{"compound": "bare Mo(110) surface", "system": "reaction CoCp(CO)2 → Co(C5H5)(CO)* + CO* (CoCp(CO)2 = dicarbonyl(cyclopentadienyl)cobalt), 1.12 nm² supercell", "method": "r2SCAN+rVV10", "dTS(Co–C) of the bond cleaved in the reaction [Å]": 2.30, "lower bound for the imaginary normal-mode frequency of the first-order saddle point [cm^-1]": 137}